Computed values

monoclinic barium lanthanum tin oxide BaLa2SnO6 (P21/c, No. 14) by HISS => calculated smallest direct gap 6.174 eV
monoclinic InGa2P2Sb(010) slab (Cm, No. 8), 8.2 Å slab by sX-LDA => calculated smallest direct gap 1.519 eV